Computed values

TiNiSi-type NbOsSi by r²SCAN -> mass density 11.55 g/cm^3, energy relative to competing phases -138 meV atom⁻¹, cohesive energy (E_coh) 7.04 eV per atom, electronic DOS g(EF) 0.64 per eV per atom
CuSiO3 in Pmma, #51 by r2SCAN+U+rVV10 -> mass density 3.70 g/cm^3, energy relative to competing phases 64 meV atom⁻¹
NiFe2InTe3 in C2/m, #12 by r²SCAN -> mass density 6.87 g/cm^3, energy relative to competing phases 113 meV atom⁻¹, cohesive energy (E_coh) 3.45 eV per atom, electronic DOS g(EF) 0.31 per eV per atom
Bi3GaTa11NbO36 in P1, #1 by r2SCANh -> mass density 8.68 g/cm^3, energy relative to competing phases 64 meV atom⁻¹